## CuRh3Y2 [R-3m], Ag on the Cu site, 1 in 4
HSE06 results
N(E) within ~0.4 eV of EF: 0.564 states/eV per atom

## Ir2V5Zr [P-4m2]
LDA results
N(E) within ~0.4 eV of EF: 0.875 states/eV per atom

## SrPdP [P-6m2]
HISS results
remark: doubtful
N(E) within ~0.4 eV of EF: 0.263 states/eV per atom

## GaCu3La2 [Fmmm], Pd on the Cu site (site 2 of 2), 8.33% Pd
HSE06 results
N(E) within ~0.4 eV of EF: 0.644 states/eV per atom

## NiPo (nickel polonide) [P63/mmc], neutral Po self-interstitial, 32-atom cell
LDA results
N(E) within ~0.4 eV of EF: 0.724 states/eV per atom

## ordered NbAs0.5P0.5 [Cm], Hf on the Nb site (site 3 of 6), 8.33% Hf
optB88-vdW results
N(E) within ~0.4 eV of EF: 0.441 states/eV per atom

## Mo3TaSe8 [Pmm2], P on the Se site (site 3 of 4), 1 in 16
r²SCAN+D3(BJ) results
remark: doubtful: the cells may differ in a second way, such as a distortion that only some of them made, so their differences needn't come from the stated change
N(E) within ~0.4 eV of EF: 0.373 states/eV per atom

## CaAs [P-62m]
PBEsol results
N(E) within ~0.4 eV of EF: 0.142 states/eV per atom

## Al8Ir2Ge [C2/m]
HSE06 results
N(E) within ~0.4 eV of EF: 0.204 states/eV per atom

## ZnAgYLa [F-43m], Li on the Ag site, 1 in 8
HSE06 results
N(E) within ~0.4 eV of EF: 0.752 states/eV per atom

## rutile-type ruthenium dioxide, Si on the O site, 1 in 16
HISS results
N(E) within ~0.4 eV of EF: 0.176 states/eV per atom

## Al3AgAu4Ca2 [P-4m2], neutral vacant Au site (site 1 of 3), 30-atom cell
BEEF-vdW results
N(E) within ~0.4 eV of EF: 0.430 states/eV per atom

## GaAuSc [P31m], Ni on the Au site (next to 6 Ga and 3 Sc), 1 in 9
r2SCAN results
N(E) within ~0.4 eV of EF: 0.299 states/eV per atom

## NbTe5 [Cmcm], neutral Te vacancy (6-fold site), 36-atom cell
HSE06+D3(BJ) results
N(E) within ~0.4 eV of EF: 0.256 states/eV per atom

## ZnZr2Si [C2]
HSE06 results
N(E) within ~0.4 eV of EF: 0.473 states/eV per atom

## La2FeZnC [P4/mmm], Ni substituting for Zn, 1 in 6
HISS results
remark: doubtful: the cells may be in different spin or electronic states, so their differences needn't come from the stated change
N(E) within ~0.4 eV of EF: 0.510 states/eV per atom

## Sc3Au2CuZn3 [P31m], neutral Sc-on-Au antisite, 27-atom cell
r2SCAN results
N(E) within ~0.4 eV of EF: 0.647 states/eV per atom

## Ba2Hg [I4/mmm], In substituting for Hg, 1 in 9
PBEsol results
N(E) within ~0.4 eV of EF: 0.929 states/eV per atom

## Mo2TaB2 [P4/mbm], C on the B site, 1 in 12
SG4 results
N(E) within ~0.4 eV of EF: 0.477 states/eV per atom

## Nb2Ba3S7 [I4/mmm], Ta on the Nb site, 1 in 4
optB88-vdW results
N(E) within ~0.4 eV of EF: 0.274 states/eV per atom

## ordered TaMoS2.5Se1.5 [P3m1], neutral vacant Se site (site 2 of 3), 48-atom cell
r²SCAN+SOC results
remark: doubtful: the cells may differ in a second way, such as a distortion that only some of them made, so their differences needn't come from the stated change
N(E) within ~0.4 eV of EF: 0.380 states/eV per atom

## BiInMg2 [P4/mmm], P on the Bi site, 1 in 8
r²SCAN+SOC results
N(E) within ~0.4 eV of EF: 0.356 states/eV per atom

## MAX-phase AlTi2N, Ga on the Al site, 1 in 8
r2SCAN results
N(E) within ~0.4 eV of EF: 0.425 states/eV per atom

## ordered Sn0.25Si0.75 [P3m1], Sb on the Si site (site 3 of 9), 1 in 27
r2SCAN results
N(E) within ~0.4 eV of EF: 0.175 states/eV per atom